crystal, case, functional, remark, result
formation of 2 H* from surface-bound H2 on the (111) facet of Ir with 1.2 Cp rings per nm² already adsorbed, surface cell area 1.61 nm², optB88-vdW//rev-vdW-DF2, not checked against measurements, reaction energy (each species adsorbed separately) -0.79 eV
reaction Ni(CH2CHCH2)(Cp)* + H* → Ni(Cp)* + CH3CHCH2* on Al-terminated NiAl(100), -, optB88-vdW//rev-vdW-DF2, this method puts whole depositions too far uphill, reaction energy (each species adsorbed separately) -0.91 eV
surface step CH2CHCH* + O* → CH2CHC* + OH* on the (111) face of platinum, -, optB88-vdW//rev-vdW-DF2, not checked against measurements, reaction energy (each species adsorbed separately) -0.04 eV
β-Si3N4(0001) with mixed NH2 (6.0 per nm²) and NH (6.0 per nm²) termination, "reaction N-SiHCl2* + NH2 → N-SiHCl(NH2)* + Cl (ligand's substitution by a radical; following N-H* + SiHCl3 → N-SiHCl2* + HCl; the grafted Si is bonded to one NH of the surface), 1.50 nm² surface cell", RPBE//r2SCAN+rVV10, not checked against measurements, "reaction energy (from the separated reactants to the separated products) 0.21 eV; reaction energy (from the separated reactants to the adsorbed products, before desorption) -0.78 eV; desorption energy of the gaseous product 0.98 eV"
the reaction Rh(EtCp)(cod)* + O* → Rh(cod)* + cyclo[C(CH2CH3)CH(O)CHCHCH]* on Rh(100), "cod: 1,5-cyclooctadiene", RPBE//rev-vdW-DF2, "this method puts whole depositions too far uphill; an adsorbed state has a lower form, perhaps behind a barrier", reaction energy (each species adsorbed separately) -1.31 eV
reaction Al(dmap)(CH3)* → Al(dmap)* + CH3* on Al-terminated Ni2Al3(10-11), dmap: 1-dimethylamino-2-propoxide, r2SCAN+rVV10//rev-vdW-DF2, this method puts whole depositions too far uphill, reaction energy (each species adsorbed separately) -0.02 eV
α-cristobalite SiO2(101) with 4.9 NH2 per nm², "etch step (*O)3SiF + HF(g) + H2O(g) → (*O)2SiF2 + *OH + H2O(g) (HF breaking the Si-O back bond, with H2O as the proton's relay), 1.63 nm² cell", HSE06-D3(BJ)//r2SCAN+rVV10 with a CCSD(T) cluster correction, "not checked against measurements; the surface is metastable, as it has a lower form", "reaction energy (from the separated reactants to the separated products) 0.18 eV; reaction energy (from the separated reactants to the adsorbed products, before desorption) -0.27 eV"
CH3OH* → CH3O* + H* step on the (10-15) facet of Ru precovered with 0.6 p-cymene per nm², "1.69 nm² cell, cymene: p-cymene", RPBE//rev-vdW-DF2, not checked against measurements; the search may have missed a lower arrangement of the layer, reaction energy (each species adsorbed separately) -0.84 eV